Simulation summary

near-interfacial P_Ge defect with H incorporated in GeO2-on-Ge(001), at a depth of 3.6 Å in the Ge from interface 1; HSE06 (remark: one site in one model; the passivant doesn't stay bonded at the defect; this method missed its lab check); Fermi contact coupling of 73Ge at the atom carrying the most spin, charge state -1 -316.8 MHz